First-principles data

When cubic RhPdZn2 in Fm-3m, #225 is calculated with r²SCAN, the bulk modulus K is 181 GPa.

When trigonal Fr2HfCl6 in P-3m1, #164 is calculated with HSEsol, the theoretical Eg^dir is 5.57 eV, the density is 4.91 g/cm^3 and the decomposition energy ΔEd (compound minus competing phases) is 13 meV per atom.